DFT results

According to HSE06, trigonal Hg2ZrS2 [P-3m1] has a theoretical least direct gap of 0.49 eV, a theoretical band gap with spin-orbit coupling of 0.34 eV and a theoretical least direct gap with spin-orbit coupling of 0.48 eV.
According to r²SCAN, YTeO4F [C2/m] has a theoretical least direct gap of 3.61 eV and a theoretical band gap with spin-orbit coupling of 3.60 eV.